Simulation summary

1. TlSbO3 [R-3]: DFT (r2SCAN) density 6.79 g/cm³, energy above competing phases -101 meV/atom, cohesive energy 4.03 eV/atom